Computed values

InGaAl2O6 (C2/c) | HSE06 | volume: 11.6 Å³/atom
Sn4Se3S (Pm) | r2SCAN+rVV10 | volume: 26.6 Å³/atom
Rb2ZnO2 (Ibam) | r2SCAN | shear modulus: 12 GPa | Young's modulus: 34 GPa
Ag3AsSe4 (I-42m) | r2SCANh | magnetic moment: 0.00 μB/atom